First-principles data

a free-standing (001) film of 2 cation layers cut from antipolar orthorhombic (Pbca) ZrO2, indexed on a 10.1 × 5.3 × 5.1 Å cell, bare; one-shot HSE06 on r²SCAN+rVV10 orbitals and geometries (remark: not checked against measurements; the film left that phase as it relaxed, and what it became depends on the search); slab energy in excess of the bulk crystal divided by the total area of both surfaces: 1.019 J/m²; energy measured from that of the bulk P21/c monoclinic structure: 897.1 meV per cation
freestanding (011)-oriented Hf0.5Zr0.5O2 thin film 8 cation layers thick, cut from the ferroelectric orthorhombic Pca2_1 phase, polar axis c, Hf and Zr in alternate planes, at -3% biaxial strain, bare; r²SCAN+rVV10 (remark: not checked against measurements; includes the effect of the field from its faces' net charge; it may have no barrier to the lower form; only metastable); surface excess energy per unit area, averaged over both sides and referenced to the equally strained crystal: 2.361 J/m²; energy relative to the unstrained bulk monoclinic (P21/c) phase: 765.0 meV per cation; ΔE above the lowest-energy configuration found for the same film: 218 meV per cation
free-standing (111) slab of cubic (Fm-3m) HfO2 with 5 cation layers, with 2 H2O taken up on each face per 44 Å² cell; PBEsol on r²SCAN+rVV10 geometries (remark: not checked against measurements; the film left that phase as it relaxed, and what it became depends on the search); slab energy in excess of the bulk crystal and free H2O at 0 K, divided by the total area of both surfaces: -0.057 J/m²